{"compound": "MgGaAlSe4", "space_group": "I-4", "system": "at 4 GPa", "method": "PBEsol", "lowest optical-branch frequency at the BZ center (negative for an imaginary mode) [cm-1]": 78.40, "one-third of the trace of the high-frequency dielectric tensor": 6.745, "isotropically averaged refractive index n(λ → ∞)": 2.597, "refractive index difference n_e − n_o": 0.028}
{"compound": "trigonal HfTa2C3", "space_group": "P-3m1, no. 164", "method": "SevenNet-0 (machine-learned potential)", "lowest optical-branch frequency at the BZ center (negative for an imaginary mode) [cm-1]": 88.01}
{"compound": "tetragonal CoNiAl4", "space_group": "P4/nmm, no. 129", "method": "MACE-MPA-0 (machine-learned potential)", "lowest optical-branch frequency at the BZ center (negative for an imaginary mode) [cm-1]": 88.10}
{"compound": "orthorhombic Pd3Nb2S8", "space_group": "Pbam, no. 55", "method": "PBE", "lowest optical-branch frequency at the BZ center (negative for an imaginary mode) [cm-1]": 23.12}
{"compound": "tetragonal PdAgAl4", "space_group": "P4/mmm, no. 123", "method": "PET-OMat-S (machine-learned potential)", "lowest optical-branch frequency at the BZ center (negative for an imaginary mode) [cm-1]": 49.66}
{"compound": "tetragonal ScInAl2N4", "space_group": "I-4, no. 82", "system": "-1.2% uniaxial strain along [001]", "method": "PBEsol", "lowest optical-branch frequency at the BZ center (negative for an imaginary mode) [cm-1]": 187.6, "one-third of the trace of the high-frequency dielectric tensor": 6.023, "isotropically averaged refractive index n(λ → ∞)": 2.454, "refractive index difference n_e − n_o": -0.053}
{"compound": "orthorhombic YCuOS", "space_group": "Pmm2, no. 25", "system": "+2.4% biaxial strain in the (001) plane, other dimensions held", "method": "MACE-MPA-0 (machine-learned potential)", "lowest optical-branch frequency at the BZ center (negative for an imaginary mode) [cm-1]": 88.55}
{"compound": "rhombohedral LuGa2AlO6", "space_group": "R3, no. 146", "method": "MACE-MPA-0 (machine-learned potential)", "lowest optical-branch frequency at the BZ center (negative for an imaginary mode) [cm-1]": 136.2}
{"compound": "perovskite-type rubidium niobate", "space_group": "Amm2, no. 38", "method": "PBEsol", "lowest optical-branch frequency at the BZ center (negative for an imaginary mode) [cm-1]": 31.07, "one-third of the trace of the high-frequency dielectric tensor": 5.381, "isotropically averaged refractive index n(λ → ∞)": 2.320}
{"compound": "InGaPSb", "space_group": "P3m1", "system": "at 6 GPa", "method": "PBE", "lowest optical-branch frequency at the BZ center (negative for an imaginary mode) [cm-1]": -27.61}
{"compound": "CuAu-ordered GaSb0.5As0.5", "method": "PBEsol", "lowest optical-branch frequency at the BZ center (negative for an imaginary mode) [cm-1]": 58.68}
{"compound": "monoclinic ordered Nb0.5Ta0.5Al3", "space_group": "C2/m, no. 12", "method": "PET-OMAD-S (machine-learned potential)", "lowest optical-branch frequency at the BZ center (negative for an imaginary mode) [cm-1]": 124.5}